{"compound": "kesterite ZnCu2SiS4", "method": "HSE", "second-order elastic constant C13 [GPa]": 64.79, "second-order elastic constant C33 [GPa]": 111.2, "second-order elastic constant C44 [GPa]": 49.18, "VRH Poisson's ratio": 0.301, "polycrystalline longitudinal elastic wave velocity v_l [km s⁻¹]": 5.667, "polycrystalline transverse sound velocity [km s⁻¹]": 3.025}
{"compound": "PbCo2Mg", "space_group": "P4/mmm", "method": "GGA-PBEsol", "second-order elastic constant C13 [GPa]": 107.7, "second-order elastic constant C33 [GPa]": 176.0, "second-order elastic constant C44 [GPa]": 78.48, "VRH Poisson's ratio": 0.288, "polycrystalline longitudinal elastic wave velocity v_l [km s⁻¹]": 4.614, "polycrystalline transverse sound velocity [km s⁻¹]": 2.515}
{"compound": "Nb2Al", "space_group": "I4/mmm", "method": "HSE", "second-order elastic constant C13 [GPa]": 107.1, "second-order elastic constant C33 [GPa]": 184.5, "second-order elastic constant C44 [GPa]": 16.42, "VRH Poisson's ratio": 0.416, "polycrystalline longitudinal elastic wave velocity v_l [km s⁻¹]": 5.240, "polycrystalline transverse sound velocity [km s⁻¹]": 1.988}
{"compound": "BaSiN2", "space_group": "I-42d", "method": "GGA-PBEsol", "second-order elastic constant C13 [GPa]": 114.4, "second-order elastic constant C33 [GPa]": 151.7, "second-order elastic constant C44 [GPa]": 40.73, "VRH Poisson's ratio": 0.354, "polycrystalline longitudinal elastic wave velocity v_l [km s⁻¹]": 5.951, "polycrystalline transverse sound velocity [km s⁻¹]": 2.825}
{"compound": "GaInBi2C2O2", "space_group": "P3m1", "method": "GGA-PBEsol", "second-order elastic constant C13 [GPa]": 86.95, "second-order elastic constant C33 [GPa]": 231.5, "second-order elastic constant C44 [GPa]": 46.17, "VRH Poisson's ratio": 0.324, "polycrystalline longitudinal elastic wave velocity v_l [km s⁻¹]": 4.742, "polycrystalline transverse sound velocity [km s⁻¹]": 2.421}
{"compound": "AlCo6Ni", "space_group": "P4/mmm", "method": "GGA-PBEsol", "second-order elastic constant C13 [GPa]": 181.9, "second-order elastic constant C33 [GPa]": 282.6, "second-order elastic constant C44 [GPa]": 129.1, "largest local spin magnetic moment μ_spin [μB]": 1.663, "VRH Poisson's ratio": 0.327}
{"compound": "V2Se3Te", "space_group": "R3m", "method": "r2SCAN+rVV10", "second-order elastic constant C13 [GPa]": 16.01, "second-order elastic constant C33 [GPa]": 41.25, "second-order elastic constant C44 [GPa]": 13.25, "largest local spin magnetic moment μ_spin [μB]": 1.205, "VRH Poisson's ratio": 0.254}
{"compound": "hexagonal PdTe", "method": "LDA", "second-order elastic constant C13 [GPa]": 91.34, "second-order elastic constant C33 [GPa]": 178.4, "second-order elastic constant C44 [GPa]": 27.31, "VRH Poisson's ratio": 0.397, "polycrystalline longitudinal elastic wave velocity v_l [km s⁻¹]": 4.102, "polycrystalline transverse sound velocity [km s⁻¹]": 1.694}
{"compound": "Nb5CoZn4", "space_group": "P4/mmm", "method": "GGA-PBEsol", "second-order elastic constant C13 [GPa]": 140.5, "second-order elastic constant C33 [GPa]": 216.3, "second-order elastic constant C44 [GPa]": 124.9, "largest local spin magnetic moment μ_spin [μB]": 0.292, "VRH Poisson's ratio": 0.320, "polycrystalline longitudinal elastic wave velocity v_l [km s⁻¹]": 5.467}
{"compound": "InTaNi2", "space_group": "P4/mmm", "method": "r²SCAN", "second-order elastic constant C13 [GPa]": 112.6, "second-order elastic constant C33 [GPa]": 229.5, "second-order elastic constant C44 [GPa]": 46.34, "VRH Poisson's ratio": 0.346, "polycrystalline longitudinal elastic wave velocity v_l [km s⁻¹]": 4.463, "polycrystalline transverse sound velocity [km s⁻¹]": 2.167}
{"compound": "RhNaSe2", "space_group": "R-3m", "method": "GGA-PBEsol", "second-order elastic constant C13 [GPa]": 37.12, "second-order elastic constant C33 [GPa]": 62.54, "second-order elastic constant C44 [GPa]": 22.71, "VRH Poisson's ratio": 0.292, "polycrystalline longitudinal elastic wave velocity v_l [km s⁻¹]": 4.040, "polycrystalline transverse sound velocity [km s⁻¹]": 2.188}
{"compound": "Bi2PbO6", "space_group": "P-31m", "method": "r²SCAN", "second-order elastic constant C13 [GPa]": 56.21, "second-order elastic constant C33 [GPa]": 81.43, "second-order elastic constant C44 [GPa]": 37.38, "VRH Poisson's ratio": 0.314, "polycrystalline longitudinal elastic wave velocity v_l [km s⁻¹]": 4.046, "polycrystalline transverse sound velocity [km s⁻¹]": 2.106}
{"compound": "CoPt2Nb", "space_group": "P4/mmm", "method": "GGA-PBEsol", "second-order elastic constant C13 [GPa]": 200.3, "second-order elastic constant C33 [GPa]": 421.5, "second-order elastic constant C44 [GPa]": 153.2, "VRH Poisson's ratio": 0.287, "polycrystalline longitudinal elastic wave velocity v_l [km s⁻¹]": 5.383, "polycrystalline transverse sound velocity [km s⁻¹]": 2.944}
{"compound": "D022 VAl3", "space_group": "I4/mmm", "method": "r²SCAN", "second-order elastic constant C13 [GPa]": 52.87, "second-order elastic constant C33 [GPa]": 287.4, "second-order elastic constant C44 [GPa]": 116.2, "VRH Poisson's ratio": 0.172, "polycrystalline longitudinal elastic wave velocity v_l [km s⁻¹]": 8.615, "polycrystalline transverse sound velocity [km s⁻¹]": 5.421}
{"compound": "Pt4FePd3", "space_group": "P4/mmm", "system": "at the lattice parameters of Mn3FePt4", "method": "GGA-PBEsol", "second-order elastic constant C13 [GPa]": 257.6, "second-order elastic constant C33 [GPa]": 339.3, "second-order elastic constant C44 [GPa]": 136.8, "largest local spin magnetic moment μ_spin [μB]": 2.933, "VRH Poisson's ratio": 0.375, "polycrystalline longitudinal elastic wave velocity v_l [km s⁻¹]": 4.609}
{"compound": "CsKZn2As2", "space_group": "P-3m1", "method": "GGA-PBEsol", "second-order elastic constant C13 [GPa]": 9.41, "second-order elastic constant C33 [GPa]": 45.07, "second-order elastic constant C44 [GPa]": 15.00, "VRH Poisson's ratio": 0.219, "polycrystalline longitudinal elastic wave velocity v_l [km s⁻¹]": 3.804, "polycrystalline transverse sound velocity [km s⁻¹]": 2.281}
{"compound": "AlAuAg2", "space_group": "P4/mmm", "method": "GGA-PBEsol", "second-order elastic constant C13 [GPa]": 118.3, "second-order elastic constant C33 [GPa]": 139.0, "second-order elastic constant C44 [GPa]": 45.86, "VRH Poisson's ratio": 0.386, "polycrystalline longitudinal elastic wave velocity v_l [km s⁻¹]": 3.897, "polycrystalline transverse sound velocity [km s⁻¹]": 1.679}
{"compound": "MnCuSrGe2", "space_group": "I-4m2", "method": "LDA", "second-order elastic constant C13 [GPa]": 62.65, "second-order elastic constant C33 [GPa]": 122.1, "second-order elastic constant C44 [GPa]": 60.04, "largest local spin magnetic moment μ_spin [μB]": 2.715, "magnetocrystalline anisotropy energy (positive for an easy axis) [meV per atom]": -0.019, "magneto-crystalline anisotropy energy (MAE) per volume (positive values favour an easy axis) [MJ/m³]": -0.176}
{"compound": "SnNiPt2", "space_group": "P4/mmm", "method": "GAM", "second-order elastic constant C13 [GPa]": 130.4, "second-order elastic constant C33 [GPa]": 243.4, "second-order elastic constant C44 [GPa]": 112.0, "VRH Poisson's ratio": 0.275, "polycrystalline longitudinal elastic wave velocity v_l [km s⁻¹]": 4.345, "polycrystalline transverse sound velocity [km s⁻¹]": 2.421}
{"compound": "SnZn2SiO6", "space_group": "R3", "method": "r²SCAN", "second-order elastic constant C13 [GPa]": 141.3, "second-order elastic constant C33 [GPa]": 329.2, "second-order elastic constant C44 [GPa]": 103.6, "VRH Poisson's ratio": 0.293, "polycrystalline longitudinal elastic wave velocity v_l [km s⁻¹]": 7.726, "polycrystalline transverse sound velocity [km s⁻¹]": 4.179}
{"compound": "CdK2Rb2P2", "space_group": "R-3m", "method": "GGA-PBEsol", "second-order elastic constant C13 [GPa]": 6.81, "second-order elastic constant C33 [GPa]": 39.67, "second-order elastic constant C44 [GPa]": 5.55, "VRH Poisson's ratio": 0.291, "polycrystalline longitudinal elastic wave velocity v_l [km s⁻¹]": 3.143, "polycrystalline transverse sound velocity [km s⁻¹]": 1.707}
{"compound": "InBa2O3Br", "space_group": "P4/nmm", "method": "GGA-PBEsol", "second-order elastic constant C13 [GPa]": 35.86, "second-order elastic constant C33 [GPa]": 68.42, "second-order elastic constant C44 [GPa]": 29.39, "VRH Poisson's ratio": 0.274, "polycrystalline longitudinal elastic wave velocity v_l [km s⁻¹]": 4.074, "polycrystalline transverse sound velocity [km s⁻¹]": 2.274}
{"compound": "MnTaNb", "space_group": "P3m1", "method": "GGA-PBEsol", "second-order elastic constant C13 [GPa]": 168.4, "second-order elastic constant C33 [GPa]": 275.4, "second-order elastic constant C44 [GPa]": 97.61, "VRH Poisson's ratio": 0.340, "polycrystalline longitudinal elastic wave velocity v_l [km s⁻¹]": 5.155, "polycrystalline transverse sound velocity [km s⁻¹]": 2.535}
{"compound": "HfSn2O4", "space_group": "P4_2/mbc", "method": "r²SCAN", "second-order elastic constant C13 [GPa]": 33.19, "second-order elastic constant C33 [GPa]": 182.0, "second-order elastic constant C44 [GPa]": 26.33, "VRH Poisson's ratio": 0.356}